crystal; space group; system; measured; theory; result
Nb3Cr2In; P42/mmc; no spin; -; DFT-r2SCAN; "density 8.39 g/cm³; cohesive energy 4.49 eV/atom; states at Fermi level 0.905 per eV per atom"
Ba3Nb3HO8; C2/m, no. 12; -; -; DFT-r2SCAN; "density 6.55 g/cm³; energy above competing phases 68 meV/atom; cohesive energy 6.12 eV/atom; states at Fermi level 0.30 per eV per atom"
MgBO2F; P21/c; -; -; DFT-r2SCAN; "density 3.30 g/cm³; energy above competing phases 49 meV/atom; cohesive energy 5.91 eV/atom"
Mo2TcO8; C2/m, no. 12; -; -; r2SCAN+U; density 4.37 g/cm³
CSb7; P321, no. 150; -; -; r2SCAN+rVV10; "density 6.33 g/cm³; energy above competing phases 10 meV/atom; cohesive energy 3.40 eV/atom; states at Fermi level 0.06 per eV per atom"
Ca2Y2O5; Pnma; -; -; DFT-r2SCAN; "density 4.41 g/cm³; energy above competing phases 66 meV/atom; cohesive energy 6.47 eV/atom"
TiTeF8; P21/m, no. 11; -; -; r2SCAN+rVV10; "density 3.47 g/cm³; energy above competing phases 34 meV/atom; cohesive energy 4.38 eV/atom"
Mg2Sc2O5; Cmcm, no. 63; -; -; r2SCAN+rVV10; "density 3.91 g/cm³; energy above competing phases 67 meV/atom; cohesive energy 6.37 eV/atom"
Pb5SnO8; P2/m, no. 10; -; -; r2SCAN+rVV10; "density 9.51 g/cm³; energy above competing phases 37 meV/atom; cohesive energy 4.34 eV/atom"
MnVO2; R-3m; -; -; r2SCAN+U; "density 5.45 g/cm³; energy above competing phases 66 meV/atom"
FeCoAl3; P4mm, no. 99; -; -; DFT-r2SCAN; "density 5.27 g/cm³; cohesive energy 4.35 eV/atom; states at Fermi level 0.313 per eV per atom"
InZr2TiN5; P21; -; -; DFT-r2SCAN; "density 6.50 g/cm³; energy above competing phases 105 meV/atom; cohesive energy 6.01 eV/atom"
AlB8; P-3m1, no. 164; -; -; DFT-r2SCAN; "density 2.66 g/cm³; energy above competing phases 298 meV/atom; cohesive energy 5.64 eV/atom; states at Fermi level 0.12 per eV per atom"
Co4Ni7PtH; P4/mmm; -; -; DFT-r2SCAN; "density 10.39 g/cm³; energy above competing phases 30 meV/atom; cohesive energy 4.59 eV/atom; states at Fermi level 0.78 per eV per atom"
WCu3; Pbcm, no. 57; -; -; DFT-r2SCAN; "density 12.19 g/cm³; energy above competing phases 72 meV/atom; cohesive energy 4.84 eV/atom; states at Fermi level 0.36 per eV per atom"
NaSrP; P4/nmm, no. 129; -; -; DFT-r2SCAN; "density 3.06 g/cm³; energy above competing phases 26 meV/atom; cohesive energy 3.05 eV/atom"
SnN2O6; P21/m, no. 11; -; -; r2SCAN+rVV10; "density 3.27 g/cm³; energy above competing phases 211 meV/atom; cohesive energy 3.95 eV/atom"
YNiCoO4; Pmmn; -; -; r2SCAN+U; "density 5.74 g/cm³; energy above competing phases 72 meV/atom"
SrMoC; P-3m1, no. 164; -; -; DFT-r2SCAN; "density 5.63 g/cm³; energy above competing phases 502 meV/atom; cohesive energy 4.63 eV/atom; states at Fermi level 0.37 per eV per atom"
La2NbO5; C2/m, no. 12; -; -; DFT-r2SCAN; "density 5.99 g/cm³; energy above competing phases 41 meV/atom; cohesive energy 6.99 eV/atom"
ZrVZn; P4mm, no. 99; -; -; DFT-r2SCAN; "density 6.86 g/cm³; energy above competing phases 33 meV/atom; cohesive energy 4.13 eV/atom; states at Fermi level 0.85 per eV per atom"
HfCrAs; Pnma, no. 62; -; -; DFT-PBEsol; "density 10.99 g/cm³; energy above competing phases 72 meV/atom; states at Fermi level 0.47 per eV per atom"
MgMn4Ge3; Ama2, no. 40; -; -; DFT-r2SCAN; "density 6.35 g/cm³; energy above competing phases 60 meV/atom; cohesive energy 3.45 eV/atom; states at Fermi level 0.47 per eV per atom"
SiTe3; Pna21, no. 33; -; -; DFT-r2SCAN; "density 4.55 g/cm³; energy above competing phases 6 meV/atom; cohesive energy 2.94 eV/atom"
HfMo3O6; R-3, no. 148; -; -; DFT-r2SCAN; "density 7.04 g/cm³; cohesive energy 6.33 eV/atom"
Mo2MnB2; P4/mbm, no. 127; -; -; DFT-r2SCAN; "density 8.36 g/cm³; energy above competing phases -64 meV/atom; cohesive energy 5.87 eV/atom; states at Fermi level 0.33 per eV per atom"
FeScSe3; C2/m, no. 12; -; -; r2SCAN+rVV10; "density 5.16 g/cm³; energy above competing phases 64 meV/atom; cohesive energy 4.56 eV/atom; states at Fermi level 0.25 per eV per atom"
WOI2; C2/m, no. 12; -; -; r2SCAN+rVV10; "density 6.84 g/cm³; energy above competing phases 145 meV/atom; cohesive energy 4.32 eV/atom; states at Fermi level 0.27 per eV per atom"
Ga2Mo3N6; P63/mcm, no. 193; -; -; DFT-r2SCAN; "density 7.62 g/cm³; cohesive energy 5.14 eV/atom; states at Fermi level 0.03 per eV per atom"
WAsO4; C2/m, no. 12; -; -; r2SCAN+rVV10; "density 6.48 g/cm³; energy above competing phases 181 meV/atom; cohesive energy 5.54 eV/atom"
barium acetylide; Cmcm, no. 63; -; BaC2 (I4/mmm): density 3.9 g/cm³ (X-ray density); DFT-r2SCAN; "density 4.28 g/cm³; energy above competing phases 123 meV/atom; cohesive energy 5.77 eV/atom"
ZrTiGe2N5; P3m1, no. 156; -; -; DFT-r2SCAN; "density 5.58 g/cm³; energy above competing phases 101 meV/atom; cohesive energy 5.56 eV/atom; states at Fermi level 0.10 per eV per atom"